Relaxed structures from a DFT study of these cases:
- an inhibitor layer of 1-hexene (bound by BuCHCH2 → BuCHCH2*) on bare Mo(110)
- a full inhibitor layer of 1-hexene (bound by BuCHCH2 → BuCHCH2*) on bare Mo(110)

They can include metastable forms and reference structures, such as a clean host or a free molecule. Learned potentials proposed many of the starting structures, and made any amorphous part.

A slab (C12H22Mo88), relaxed in r2SCAN+rVV10 with the first 44 atoms held:
122
Lattice="12.9631 0 0 -6.1003 11.8623 0 0 0 27.5" pbc="T T F"
Mo 6.482 0 6
Mo 9.15 0.539 6
Mo 11.819 1.078 6
Mo 1.525 1.618 6
Mo 4.194 2.157 6
Mo 6.863 2.696 6
Mo 9.532 3.235 6
Mo -0.762 3.774 6
Mo 1.906 4.314 6
Mo 4.575 4.853 6
Mo 7.244 5.392 6
Mo -3.05 5.931 6
Mo -0.381 6.47 6
Mo 2.288 7.01 6
Mo 4.957 7.549 6
Mo 7.625 8.088 6
Mo -2.669 8.627 6
Mo 0 9.166 6
Mo 2.669 9.706 6
Mo 5.338 10.245 6
Mo -4.957 10.784 6
Mo -2.288 11.323 6
Mo 0 0 8.223
Mo 2.669 0.539 8.223
Mo 5.338 1.078 8.223
Mo 8.007 1.618 8.223
Mo 10.676 2.157 8.223
Mo 0.381 2.696 8.223
Mo 3.05 3.235 8.223
Mo 5.719 3.774 8.223
Mo 8.388 4.314 8.223
Mo -1.906 4.853 8.223
Mo 0.763 5.392 8.223
Mo 3.431 5.931 8.223
Mo 6.1 6.47 8.223
Mo 8.769 7.01 8.223
Mo -1.525 7.549 8.223
Mo 1.144 8.088 8.223
Mo 3.813 8.627 8.223
Mo 6.482 9.166 8.223
Mo -3.813 9.706 8.223
Mo -1.144 10.245 8.223
Mo 1.525 10.784 8.223
Mo 4.194 11.323 8.223
Mo 11.802 1.09 10.442
Mo 4.587 4.829 10.434
Mo -2.65 8.605 10.44
Mo -0.015 9.184 10.446
Mo 6.478 0.007 10.464
Mo 9.152 0.533 10.461
Mo 1.519 1.62 10.476
Mo 4.189 2.159 10.455
Mo 6.866 2.684 10.454
Mo 9.514 3.237 10.452
Mo -0.768 3.776 10.458
Mo 1.915 4.318 10.473
Mo 7.249 5.401 10.467
Mo 9.908 5.928 10.463
Mo -0.367 6.472 10.477
Mo 2.278 7.012 10.465
Mo 4.953 7.541 10.463
Mo 7.633 8.094 10.465
Mo 2.665 9.707 10.467
Mo 5.352 10.252 10.469
Mo -4.957 10.781 10.466
Mo -2.294 11.324 10.468
Mo 2.691 0.549 12.645
Mo 5.341 1.08 12.595
Mo 8.009 1.624 12.598
Mo 10.686 2.117 12.601
Mo 0.386 2.709 12.6
Mo 3.003 3.204 12.635
Mo 5.689 3.776 12.583
Mo 8.392 4.298 12.577
Mo -1.918 4.85 12.575
Mo 6.13 6.484 12.587
Mo 8.753 7.007 12.641
Mo -1.546 7.557 12.571
Mo 3.796 8.648 12.632
Mo -3.81 9.719 12.619
Mo -1.099 10.234 12.588
Mo 1.532 10.799 12.607
Mo 4.15 11.297 12.602
Mo 0.744 5.388 12.668
Mo 3.44 5.94 12.663
Mo 1.143 8.087 12.66
Mo 6.466 9.163 12.659
Mo 6.854 11.86 12.703
H -0.703 1.568 13.745
H 5.051 5.338 13.719
C 1.806 6.461 14.185
C 2.756 7.521 14.166
C 7.564 10.221 14.181
C -4.441 11.274 14.165
H -3.899 7.739 14.716
H 3.213 3.901 14.759
H 3.127 7.885 15.132
H -4.086 11.652 15.133
H 0.473 5.15 15.277
H 6.26 8.882 15.273
C 1.301 5.853 15.483
C 7.078 9.597 15.479
H 1.878 3.126 15.643
H 7.745 6.883 15.571
C 8.612 7.536 15.72
C 2.77 3.75 15.771
H -3.004 5.888 16.115
H 0.854 6.659 16.077
H 6.622 10.392 16.081
H 4.076 2.075 16.193
C 2.373 5.122 16.304
C 8.167 8.88 16.286
H 3.265 5.754 16.38
H -3.924 9.538 16.38
C 3.811 3.044 16.622
C -3.287 6.846 16.556
H -2.388 7.464 16.622
H 4.726 3.638 16.688
H 1.995 4.991 17.324
H 7.791 8.712 17.301
H 3.439 2.881 17.637
H 9.316 6.663 17.571

A slab (C12H22Mo88), relaxed in r2SCAN+rVV10 with the first 44 atoms held:
122
Lattice="12.9631 0 0 -6.1003 11.8623 0 0 0 27.5" pbc="T T F"
Mo 6.482 0 6
Mo 9.15 0.539 6
Mo 11.819 1.078 6
Mo 1.525 1.618 6
Mo 4.194 2.157 6
Mo 6.863 2.696 6
Mo 9.532 3.235 6
Mo -0.762 3.774 6
Mo 1.906 4.314 6
Mo 4.575 4.853 6
Mo 7.244 5.392 6
Mo -3.05 5.931 6
Mo -0.381 6.47 6
Mo 2.288 7.01 6
Mo 4.957 7.549 6
Mo 7.625 8.088 6
Mo -2.669 8.627 6
Mo 0 9.166 6
Mo 2.669 9.706 6
Mo 5.338 10.245 6
Mo -4.957 10.784 6
Mo -2.288 11.323 6
Mo 0 0 8.223
Mo 2.669 0.539 8.223
Mo 5.338 1.078 8.223
Mo 8.007 1.618 8.223
Mo 10.676 2.157 8.223
Mo 0.381 2.696 8.223
Mo 3.05 3.235 8.223
Mo 5.719 3.774 8.223
Mo 8.388 4.314 8.223
Mo -1.906 4.853 8.223
Mo 0.763 5.392 8.223
Mo 3.431 5.931 8.223
Mo 6.1 6.47 8.223
Mo 8.769 7.01 8.223
Mo -1.525 7.549 8.223
Mo 1.144 8.088 8.223
Mo 3.813 8.627 8.223
Mo 6.482 9.166 8.223
Mo -3.813 9.706 8.223
Mo -1.144 10.245 8.223
Mo 1.525 10.784 8.223
Mo 4.194 11.323 8.223
Mo 11.803 1.1 10.446
Mo 4.173 2.176 10.423
Mo 9.529 3.247 10.449
Mo -2.657 8.617 10.435
Mo 2.687 9.687 10.429
Mo 9.138 0.527 10.48
Mo 1.516 1.609 10.474
Mo 6.862 2.694 10.468
Mo -0.756 3.779 10.464
Mo 1.898 4.32 10.459
Mo 4.582 4.857 10.455
Mo 7.244 5.388 10.461
Mo 9.911 5.927 10.459
Mo -0.384 6.467 10.457
Mo 2.289 7 10.461
Mo 4.959 7.539 10.451
Mo 7.63 8.093 10.472
Mo 0.008 9.172 10.473
Mo 5.332 10.257 10.478
Mo -4.952 10.783 10.47
Mo -2.294 11.322 10.486
Mo 0.38 11.861 10.467
Mo 3.067 3.254 12.549
Mo 5.333 1.114 12.595
Mo 10.712 2.153 12.575
Mo 0.435 2.74 12.627
Mo 5.741 3.778 12.64
Mo 8.406 4.321 12.578
Mo -1.904 4.851 12.602
Mo 0.758 5.405 12.603
Mo 3.435 5.937 12.604
Mo 6.095 6.48 12.591
Mo 8.751 6.996 12.604
Mo -1.563 7.567 12.584
Mo 1.139 8.046 12.592
Mo 3.782 8.64 12.581
Mo 4.172 11.282 12.612
Mo 12.948 0.002 12.672
Mo 2.684 0.557 12.657
Mo 8.009 1.624 12.657
Mo 6.464 9.142 12.656
Mo -3.826 9.706 12.665
Mo -1.153 10.17 12.659
Mo 1.496 10.775 12.668
H 11.346 0.606 13.728
C 6.767 0.506 14.151
C 7.521 10.27 14.171
C -4.49 11.33 14.178
C 0.236 10.985 14.455
H -0.882 10.829 14.596
H 5.425 3.015 14.718
H 0.247 2.037 14.788
H 8.262 2.021 14.794
H 7.153 9.911 15.14
H 2.973 0.771 15.24
C 7.533 1.267 15.217
H 6.779 4.018 15.348
H 0.695 10.504 15.328
C 2.148 0.067 15.466
C 5.996 3.305 15.638
H 1.586 2.803 15.663
H 8.174 0.567 15.768
C 0.697 2.177 15.796
H -3.494 11.12 16.047
H 4.583 4.864 16.145
C 6.629 2.038 16.193
H -0.604 3.847 16.247
C 1.101 0.802 16.315
H 0.209 0.172 16.411
H 5.841 1.355 16.533
C 5.006 3.96 16.586
H 11.72 2.277 16.744
C -0.332 2.876 16.666
H 4.182 3.279 16.816
H 7.22 2.305 17.077
H 1.504 0.925 17.327
H 5.489 4.232 17.528
H 0.054 3.035 17.676

A slab (C12H22Mo88), relaxed in r2SCAN+rVV10 with the first 44 atoms held:
122
Lattice="12.9631 0 0 -6.1003 11.8623 0 0 0 27.5" pbc="T T F"
Mo 6.482 0 6
Mo 9.15 0.539 6
Mo 11.819 1.078 6
Mo 1.525 1.618 6
Mo 4.194 2.157 6
Mo 6.863 2.696 6
Mo 9.532 3.235 6
Mo -0.762 3.774 6
Mo 1.906 4.314 6
Mo 4.575 4.853 6
Mo 7.244 5.392 6
Mo -3.05 5.931 6
Mo -0.381 6.47 6
Mo 2.288 7.01 6
Mo 4.957 7.549 6
Mo 7.625 8.088 6
Mo -2.669 8.627 6
Mo 0 9.166 6
Mo 2.669 9.706 6
Mo 5.338 10.245 6
Mo -4.957 10.784 6
Mo -2.288 11.323 6
Mo 0 0 8.223
Mo 2.669 0.539 8.223
Mo 5.338 1.078 8.223
Mo 8.007 1.618 8.223
Mo 10.676 2.157 8.223
Mo 0.381 2.696 8.223
Mo 3.05 3.235 8.223
Mo 5.719 3.774 8.223
Mo 8.388 4.314 8.223
Mo -1.906 4.853 8.223
Mo 0.763 5.392 8.223
Mo 3.431 5.931 8.223
Mo 6.1 6.47 8.223
Mo 8.769 7.01 8.223
Mo -1.525 7.549 8.223
Mo 1.144 8.088 8.223
Mo 3.813 8.627 8.223
Mo 6.482 9.166 8.223
Mo -3.813 9.706 8.223
Mo -1.144 10.245 8.223
Mo 1.525 10.784 8.223
Mo 4.194 11.323 8.223
Mo 11.799 1.094 10.445
Mo 1.927 4.298 10.432
Mo -2.681 8.623 10.41
Mo 6.483 0 10.458
Mo 9.152 0.534 10.454
Mo 1.519 1.612 10.484
Mo 4.203 2.159 10.454
Mo 6.863 2.698 10.452
Mo 9.52 3.243 10.455
Mo -0.748 3.783 10.483
Mo 4.568 4.857 10.451
Mo 7.242 5.389 10.465
Mo -3.048 5.932 10.475
Mo -0.378 6.467 10.468
Mo 2.272 7.003 10.465
Mo 4.948 7.543 10.452
Mo 7.629 8.086 10.467
Mo -0.011 9.167 10.47
Mo 2.669 9.705 10.451
Mo 5.348 10.248 10.475
Mo -4.966 10.786 10.475
Mo -2.289 11.322 10.471
Mo 5.34 1.104 12.581
Mo 8.017 1.615 12.603
Mo 10.693 2.114 12.605
Mo 0.406 2.697 12.613
Mo 3.035 3.261 12.581
Mo 5.726 3.768 12.606
Mo 8.384 4.284 12.594
Mo 3.442 5.926 12.601
Mo 6.077 6.45 12.572
Mo 8.763 7 12.632
Mo -1.565 7.605 12.601
Mo 3.79 8.611 12.577
Mo -3.814 9.705 12.609
Mo -1.118 10.262 12.629
Mo 1.535 10.809 12.582
Mo 4.159 11.276 12.598
Mo 2.688 0.558 12.652
Mo -1.934 4.798 12.657
Mo 0.734 5.398 12.666
Mo 1.139 8.087 12.659
Mo 6.459 9.155 12.655
Mo 6.849 11.859 12.706
H -0.701 1.568 13.75
C -0.112 7.005 14.149
C 7.554 10.205 14.169
C -4.443 11.25 14.161
C -0.549 5.62 14.442
H -1.675 5.476 14.567
H 1.478 8.442 14.74
H 9.005 7.554 14.78
H -1.413 9.667 14.833
H 0.165 10.471 15.121
H -4.096 11.624 15.133
C 0.7 7.746 15.192
H 6.149 8.943 15.218
H -0.114 5.145 15.331
H 7.442 6.891 15.357
C 7.018 9.588 15.449
C -0.65 9.917 15.609
H 1.312 7.023 15.745
C 8.361 7.393 15.681
H 6.612 10.401 16.064
H 9.354 5.534 16.177
C -0.102 8.614 16.174
H -1.686 11.725 16.191
C 8.026 8.764 16.258
H -4.016 9.344 16.389
C 9.131 6.499 16.637
H -0.923 8.01 16.577
C -1.303 10.811 16.65
H -2.886 6.96 16.933
H 0.553 8.859 17.017
H -2.134 10.303 17.145
H 7.608 8.612 17.26
H -0.582 11.096 17.419
H 8.55 6.315 17.545

A slab (C18H33Mo88), relaxed in r2SCAN+rVV10 with the first 44 atoms held:
139
Lattice="12.9631 0 0 -6.1003 11.8623 0 0 0 27.5" pbc="T T F"
Mo 6.482 0 6
Mo 9.15 0.539 6
Mo 11.819 1.078 6
Mo 1.525 1.618 6
Mo 4.194 2.157 6
Mo 6.863 2.696 6
Mo 9.532 3.235 6
Mo -0.762 3.774 6
Mo 1.906 4.314 6
Mo 4.575 4.853 6
Mo 7.244 5.392 6
Mo -3.05 5.931 6
Mo -0.381 6.47 6
Mo 2.288 7.01 6
Mo 4.957 7.549 6
Mo 7.625 8.088 6
Mo -2.669 8.627 6
Mo 0 9.166 6
Mo 2.669 9.706 6
Mo 5.338 10.245 6
Mo -4.957 10.784 6
Mo -2.288 11.323 6
Mo 0 0 8.223
Mo 2.669 0.539 8.223
Mo 5.338 1.078 8.223
Mo 8.007 1.618 8.223
Mo 10.676 2.157 8.223
Mo 0.381 2.696 8.223
Mo 3.05 3.235 8.223
Mo 5.719 3.774 8.223
Mo 8.388 4.314 8.223
Mo -1.906 4.853 8.223
Mo 0.763 5.392 8.223
Mo 3.431 5.931 8.223
Mo 6.1 6.47 8.223
Mo 8.769 7.01 8.223
Mo -1.525 7.549 8.223
Mo 1.144 8.088 8.223
Mo 3.813 8.627 8.223
Mo 6.482 9.166 8.223
Mo -3.813 9.706 8.223
Mo -1.144 10.245 8.223
Mo 1.525 10.784 8.223
Mo 4.194 11.323 8.223
Mo 11.799 1.098 10.441
Mo 6.886 2.681 10.426
Mo 1.93 4.305 10.439
Mo 2.243 7.014 10.439
Mo -2.682 8.629 10.409
Mo 2.673 9.705 10.45
Mo 9.159 0.53 10.456
Mo 1.519 1.619 10.477
Mo 4.215 2.16 10.455
Mo 9.515 3.25 10.453
Mo -0.746 3.784 10.482
Mo 4.571 4.857 10.462
Mo 7.232 5.38 10.474
Mo -3.053 5.935 10.477
Mo -0.38 6.465 10.467
Mo 4.941 7.538 10.467
Mo 7.623 8.082 10.473
Mo -0.021 9.17 10.473
Mo 5.35 10.248 10.473
Mo -4.968 10.783 10.473
Mo -2.297 11.32 10.467
Mo 0.382 11.855 10.461
Mo 2.691 0.557 12.643
Mo 5.343 1.058 12.582
Mo 7.997 1.631 12.582
Mo 10.692 2.121 12.601
Mo 0.393 2.695 12.622
Mo 3.01 3.193 12.636
Mo 5.696 3.753 12.645
Mo 8.395 4.284 12.603
Mo 3.424 5.966 12.626
Mo 8.762 6.988 12.592
Mo -1.573 7.615 12.602
Mo 1.143 8.089 12.638
Mo 3.796 8.621 12.576
Mo -3.818 9.694 12.635
Mo -1.123 10.254 12.633
Mo 1.537 10.803 12.58
Mo 4.16 11.284 12.599
Mo 12.947 0.007 12.692
Mo -1.939 4.802 12.659
Mo 0.738 5.399 12.658
Mo 6.089 6.448 12.68
Mo 6.462 9.171 12.653
H -0.718 1.562 13.759
C -0.104 7.008 14.135
C 4.869 5.299 14.163
C 7.527 10.258 14.185
C -4.446 11.277 14.156
C 4.404 3.92 14.419
C -0.567 5.633 14.434
H 3.271 3.785 14.545
H -1.699 5.512 14.55
H 6.402 6.738 14.796
H 1.472 8.44 14.762
H -1.354 9.686 14.802
H -4.103 11.682 15.118
C 5.654 6.014 15.237
C 0.695 7.741 15.196
H 6.186 8.95 15.234
H 0.2 10.48 15.217
H 4.82 3.423 15.304
H -0.154 5.165 15.337
H 8.238 7.386 15.45
H -3.364 8.475 15.463
C 6.913 9.744 15.474
H 4.271 7.612 15.639
C -0.64 9.909 15.633
H 1.297 7.007 15.746
H 6.281 5.296 15.783
H 6.307 10.555 15.897
C 8.794 8.08 16.096
C 4.797 6.831 16.206
C -0.133 8.582 16.177
H -1.722 11.689 16.214
H 3.053 5.581 16.265
H -0.977 7.977 16.527
C 7.879 9.218 16.539
C -1.373 10.754 16.659
H -2.906 6.518 16.923
H 5.458 7.342 16.917
H -4.475 10.049 16.913
C 3.779 5.997 16.972
H 0.489 8.792 17.055
H -2.24 10.222 17.057
C -3.583 7.304 17.266
H 4.28 5.138 17.435
H 7.276 8.881 17.39
H -0.717 11.001 17.497
H 2.605 7.706 17.601
H 8.588 6.829 17.851
H -3.025 7.959 17.94
C 3.064 6.816 18.038
H 2.278 6.241 18.531
H 3.764 7.156 18.806

A slab (C18H33Mo88), relaxed in r2SCAN+rVV10 with the first 44 atoms held:
139
Lattice="12.9631 0 0 -6.1003 11.8623 0 0 0 27.5" pbc="T T F"
Mo 6.482 0 6
Mo 9.15 0.539 6
Mo 11.819 1.078 6
Mo 1.525 1.618 6
Mo 4.194 2.157 6
Mo 6.863 2.696 6
Mo 9.532 3.235 6
Mo -0.762 3.774 6
Mo 1.906 4.314 6
Mo 4.575 4.853 6
Mo 7.244 5.392 6
Mo -3.05 5.931 6
Mo -0.381 6.47 6
Mo 2.288 7.01 6
Mo 4.957 7.549 6
Mo 7.625 8.088 6
Mo -2.669 8.627 6
Mo 0 9.166 6
Mo 2.669 9.706 6
Mo 5.338 10.245 6
Mo -4.957 10.784 6
Mo -2.288 11.323 6
Mo 0 0 8.223
Mo 2.669 0.539 8.223
Mo 5.338 1.078 8.223
Mo 8.007 1.618 8.223
Mo 10.676 2.157 8.223
Mo 0.381 2.696 8.223
Mo 3.05 3.235 8.223
Mo 5.719 3.774 8.223
Mo 8.388 4.314 8.223
Mo -1.906 4.853 8.223
Mo 0.763 5.392 8.223
Mo 3.431 5.931 8.223
Mo 6.1 6.47 8.223
Mo 8.769 7.01 8.223
Mo -1.525 7.549 8.223
Mo 1.144 8.088 8.223
Mo 3.813 8.627 8.223
Mo 6.482 9.166 8.223
Mo -3.813 9.706 8.223
Mo -1.144 10.245 8.223
Mo 1.525 10.784 8.223
Mo 4.194 11.323 8.223
Mo 11.801 1.091 10.44
Mo 6.891 2.685 10.431
Mo 1.938 4.301 10.439
Mo 2.253 7.019 10.437
Mo -2.684 8.619 10.411
Mo 6.482 0.002 10.46
Mo 9.162 0.529 10.463
Mo 1.521 1.613 10.474
Mo 4.21 2.162 10.465
Mo 9.522 3.251 10.452
Mo -0.748 3.781 10.479
Mo 4.569 4.855 10.458
Mo 7.24 5.387 10.469
Mo -3.049 5.934 10.482
Mo -0.373 6.464 10.468
Mo 4.936 7.545 10.455
Mo 7.627 8.079 10.467
Mo -0.017 9.169 10.477
Mo 2.667 9.713 10.455
Mo 5.352 10.248 10.472
Mo -4.966 10.786 10.471
Mo -2.287 11.321 10.471
Mo 2.694 0.53 12.623
Mo 5.321 1.086 12.627
Mo 8.025 1.629 12.565
Mo 10.7 2.124 12.604
Mo 0.399 2.695 12.594
Mo 3.031 3.245 12.649
Mo 5.743 3.743 12.614
Mo 8.379 4.286 12.603
Mo 0.721 5.401 12.639
Mo 3.468 5.928 12.64
Mo 6.112 6.525 12.632
Mo 8.775 6.997 12.636
Mo -1.546 7.618 12.625
Mo 1.153 8.084 12.647
Mo 3.787 8.649 12.567
Mo -3.81 9.691 12.622
Mo -1.12 10.252 12.606
Mo 1.517 10.8 12.59
Mo 4.16 11.283 12.604
Mo -1.929 4.797 12.657
Mo 6.466 9.156 12.66
Mo 6.848 11.858 12.702
H -0.704 1.573 13.751
C 4.274 4.36 14.143
C -0.068 6.968 14.157
C 7.546 10.22 14.181
C -4.438 11.257 14.157
C -0.542 5.597 14.44
C 4.734 5.737 14.431
H 5.864 5.858 14.54
H -1.674 5.48 14.555
H 5.643 1.946 14.692
H 2.843 2.823 14.844
H 1.462 8.446 14.764
H 8.99 7.648 14.861
H -4.095 11.639 15.13
C 3.545 3.608 15.242
C 0.803 7.638 15.203
H -0.128 5.109 15.332
H 4.322 6.215 15.331
H 6.175 8.965 15.283
H -1.707 9.051 15.412
H -0.355 10.171 15.415
H 4.496 0.861 15.536
C 7.021 9.645 15.486
H 1.515 6.901 15.598
H 7.529 6.949 15.59
C 5.213 1.676 15.69
H 2.893 4.305 15.784
C 8.436 7.517 15.819
C -0.885 9.428 16.035
H 6.59 10.476 16.059
H 6.837 0.324 16.174
C 4.502 2.913 16.223
C 8.055 8.9 16.337
H 9.559 5.746 16.357
C 0.067 8.293 16.378
H -4.009 9.517 16.437
H 5.254 3.651 16.529
C 6.376 1.235 16.561
H 7.146 2.01 16.585
C 9.322 6.73 16.769
H -0.481 7.504 16.908
H -2.7 7.253 16.952
H -2.111 10.922 17.037
H 3.945 2.636 17.125
H 0.825 8.665 17.077
H 7.645 8.782 17.347
C -1.437 10.098 17.285
H 6.05 1.049 17.587
H 8.827 6.583 17.732
H -1.995 9.386 17.899
H -0.629 10.502 17.899

A slab (C18H33Mo88), relaxed in r2SCAN+rVV10 with the first 44 atoms held:
139
Lattice="12.9631 0 0 -6.1003 11.8623 0 0 0 27.5" pbc="T T F"
Mo 6.482 0 6
Mo 9.15 0.539 6
Mo 11.819 1.078 6
Mo 1.525 1.618 6
Mo 4.194 2.157 6
Mo 6.863 2.696 6
Mo 9.532 3.235 6
Mo -0.762 3.774 6
Mo 1.906 4.314 6
Mo 4.575 4.853 6
Mo 7.244 5.392 6
Mo -3.05 5.931 6
Mo -0.381 6.47 6
Mo 2.288 7.01 6
Mo 4.957 7.549 6
Mo 7.625 8.088 6
Mo -2.669 8.627 6
Mo 0 9.166 6
Mo 2.669 9.706 6
Mo 5.338 10.245 6
Mo -4.957 10.784 6
Mo -2.288 11.323 6
Mo 0 0 8.223
Mo 2.669 0.539 8.223
Mo 5.338 1.078 8.223
Mo 8.007 1.618 8.223
Mo 10.676 2.157 8.223
Mo 0.381 2.696 8.223
Mo 3.05 3.235 8.223
Mo 5.719 3.774 8.223
Mo 8.388 4.314 8.223
Mo -1.906 4.853 8.223
Mo 0.763 5.392 8.223
Mo 3.431 5.931 8.223
Mo 6.1 6.47 8.223
Mo 8.769 7.01 8.223
Mo -1.525 7.549 8.223
Mo 1.144 8.088 8.223
Mo 3.813 8.627 8.223
Mo 6.482 9.166 8.223
Mo -3.813 9.706 8.223
Mo -1.144 10.245 8.223
Mo 1.525 10.784 8.223
Mo 4.194 11.323 8.223
Mo 11.82 1.087 10.429
Mo 1.922 4.299 10.441
Mo 7.223 5.402 10.428
Mo 4.947 7.545 10.45
Mo -2.662 8.632 10.416
Mo 2.673 9.709 10.438
Mo 0.38 11.86 10.441
Mo 9.16 0.537 10.463
Mo 1.519 1.617 10.483
Mo 4.205 2.157 10.452
Mo 6.877 2.702 10.466
Mo 9.522 3.237 10.463
Mo -0.755 3.775 10.492
Mo 4.577 4.848 10.457
Mo 9.899 5.933 10.488
Mo -0.37 6.464 10.464
Mo 2.276 7.001 10.468
Mo 7.631 8.093 10.48
Mo -0.01 9.164 10.466
Mo 5.35 10.253 10.477
Mo -4.949 10.782 10.471
Mo -2.29 11.321 10.476
Mo 5.34 1.105 12.573
Mo 10.7 2.057 12.635
Mo 0.41 2.72 12.618
Mo 3.029 3.262 12.585
Mo 5.701 3.773 12.592
Mo 3.443 5.944 12.598
Mo 6.118 6.438 12.571
Mo 8.724 6.991 12.594
Mo -1.533 7.556 12.644
Mo 1.157 8.094 12.647
Mo 3.822 8.602 12.567
Mo -1.087 10.306 12.617
Mo 1.537 10.772 12.564
Mo 4.155 11.263 12.607
Mo 0 0.007 12.681
Mo 2.69 0.562 12.656
Mo 8.017 1.606 12.664
Mo 8.436 4.293 12.662
Mo -1.889 4.878 12.708
Mo 0.758 5.41 12.689
Mo 6.473 9.157 12.664
Mo -3.806 9.724 12.657
H -3.089 8.169 13.655
H -0.672 1.554 13.764
C 9.075 2.683 14.18
C -0.862 6.042 14.233
C 0.115 7.075 14.19
C 7.517 10.276 14.188
C -4.454 11.295 14.182
C 9.77 3.95 14.44
H 10.908 3.855 14.438
H -1.297 9.721 14.83
H 7.467 1.38 14.886
H -1.195 5.76 15.239
H 1.533 8.341 15.222
H 6.139 8.957 15.192
H -4.136 11.699 15.152
H 4.12 11.781 15.171
C 8.256 2.066 15.297
H 9.524 4.448 15.388
H 0.242 10.381 15.422
C 0.673 7.688 15.465
C 6.83 9.784 15.45
H 2.479 11.232 15.472
H -3.598 8.342 15.685
C -0.674 9.869 15.74
H 7.678 2.87 15.771
H 7.945 7.337 15.846
H 6.179 10.598 15.785
C 3.336 11.728 15.947
H 1.097 6.872 16.064
H -1.693 11.711 16.244
C -0.324 8.497 16.304
C 9.032 1.275 16.358
C 8.549 8.091 16.369
H -1.239 7.913 16.451
C 7.699 9.329 16.624
H 9.917 1.849 16.658
C -1.457 10.747 16.701
H 4.088 9.876 16.791
H -4.625 10.161 16.942
H -2.396 10.269 16.987
C 3.825 10.884 17.115
H 8.393 1.2 17.246
H 0.113 8.643 17.299
H -3.221 6.628 17.45
H 7.022 9.129 17.464
H -0.883 10.932 17.613
H 4.705 11.329 17.586
C -3.847 7.5 17.653
H 3.048 10.801 17.879
H -3.234 8.23 18.188
H 8.315 7.186 18.326

A slab (C24H44Mo88), relaxed in r2SCAN+rVV10 with the first 44 atoms held:
156
Lattice="12.9631 0 0 -6.1003 11.8623 0 0 0 27.5" pbc="T T F"
Mo 6.482 0 6
Mo 9.15 0.539 6
Mo 11.819 1.078 6
Mo 1.525 1.618 6
Mo 4.194 2.157 6
Mo 6.863 2.696 6
Mo 9.532 3.235 6
Mo -0.762 3.774 6
Mo 1.906 4.314 6
Mo 4.575 4.853 6
Mo 7.244 5.392 6
Mo -3.05 5.931 6
Mo -0.381 6.47 6
Mo 2.288 7.01 6
Mo 4.957 7.549 6
Mo 7.625 8.088 6
Mo -2.669 8.627 6
Mo 0 9.166 6
Mo 2.669 9.706 6
Mo 5.338 10.245 6
Mo -4.957 10.784 6
Mo -2.288 11.323 6
Mo 0 0 8.223
Mo 2.669 0.539 8.223
Mo 5.338 1.078 8.223
Mo 8.007 1.618 8.223
Mo 10.676 2.157 8.223
Mo 0.381 2.696 8.223
Mo 3.05 3.235 8.223
Mo 5.719 3.774 8.223
Mo 8.388 4.314 8.223
Mo -1.906 4.853 8.223
Mo 0.763 5.392 8.223
Mo 3.431 5.931 8.223
Mo 6.1 6.47 8.223
Mo 8.769 7.01 8.223
Mo -1.525 7.549 8.223
Mo 1.144 8.088 8.223
Mo 3.813 8.627 8.223
Mo 6.482 9.166 8.223
Mo -3.813 9.706 8.223
Mo -1.144 10.245 8.223
Mo 1.525 10.784 8.223
Mo 4.194 11.323 8.223
Mo 11.823 1.074 10.409
Mo 1.926 4.307 10.441
Mo 4.561 4.85 10.447
Mo 2.257 7.023 10.431
Mo -2.667 8.631 10.417
Mo 2.671 9.711 10.446
Mo 0.366 11.855 10.447
Mo 9.168 0.538 10.474
Mo 1.522 1.615 10.481
Mo 4.214 2.17 10.478
Mo 6.889 2.691 10.467
Mo 9.525 3.234 10.454
Mo -0.759 3.77 10.474
Mo 7.219 5.385 10.454
Mo 9.893 5.93 10.489
Mo -0.369 6.467 10.457
Mo 4.944 7.547 10.45
Mo 7.635 8.099 10.466
Mo -0.021 9.166 10.476
Mo 5.349 10.254 10.478
Mo -4.953 10.779 10.466
Mo -2.294 11.312 10.473
Mo 5.324 1.081 12.595
Mo 7.997 1.598 12.623
Mo 10.717 2.124 12.647
Mo 0.411 2.71 12.622
Mo 0.727 5.407 12.647
Mo 3.431 5.935 12.603
Mo 6.134 6.468 12.584
Mo 8.75 6.983 12.601
Mo 1.153 8.087 12.644
Mo 3.797 8.623 12.562
Mo -1.104 10.298 12.618
Mo 1.516 10.775 12.57
Mo 4.141 11.266 12.609
Mo 2.678 0.535 12.676
Mo 3.05 3.261 12.667
Mo 5.724 3.774 12.74
Mo 8.388 4.312 12.728
Mo -1.901 4.848 12.677
Mo -1.544 7.565 12.662
Mo 6.453 9.145 12.657
Mo -3.819 9.73 12.665
Mo 6.839 11.843 12.667
H -0.697 1.522 13.733
H -3.08 8.184 13.678
H 1.997 2.114 13.76
H 7.048 4.034 14.016
C 9.134 2.621 14.139
C 4.981 5.433 14.116
C 10.061 3.701 14.208
C -0.851 5.991 14.208
C 0.114 7.036 14.184
C 7.489 10.247 14.177
C -4.494 11.272 14.207
C 3.996 4.411 14.253
H 5.401 5.864 15.036
H 6.005 8.947 15.038
H -1.327 9.504 15.02
H 7.589 1.45 15.093
H 4.133 11.535 15.054
H 10.376 3.982 15.221
H -1.182 5.669 15.202
H 1.498 8.33 15.232
H -4.21 11.669 15.19
H 5.434 2.08 15.353
C 8.471 2.058 15.379
C 6.749 9.704 15.382
H 2.437 11.261 15.438
C 0.709 7.591 15.468
H 2.616 3.465 15.625
H 7.671 7.166 15.565
H -3.782 8.04 15.616
C 3.482 4.131 15.664
H 0.043 10.277 15.811
H 6.137 10.525 15.767
H 8.051 2.91 15.928
C 3.386 11.608 15.869
H 1.227 6.764 15.97
C -0.805 9.605 15.99
H 3.121 5.089 16.062
H 4.009 1.508 16.185
C 8.295 7.803 16.21
C 9.343 1.201 16.301
C 4.915 2.112 16.321
H 10.332 1.661 16.414
C -0.298 8.237 16.424
C 7.538 9.085 16.538
C 4.519 3.55 16.626
H 5.419 4.179 16.63
H -1.151 7.561 16.563
H -2.17 11.158 16.647
H 3.931 9.657 16.65
H -4.736 9.836 16.941
C -1.767 10.207 16.999
C 3.789 10.681 17.005
H 6.195 0.539 17.119
H 9.267 6.123 17.178
H -2.605 9.53 17.175
H 8.879 1.211 17.294
H 6.815 8.875 17.336
C 5.792 1.512 17.41
C 8.706 7.021 17.45
H 0.177 8.34 17.407
H 4.719 11.007 17.479
H 6.636 2.17 17.634
H 4.108 3.596 17.642
H 3.014 10.668 17.776
H 7.831 6.708 18.026
H -1.274 10.382 17.959
H -3.626 7.621 18.111
H 5.228 1.376 18.336
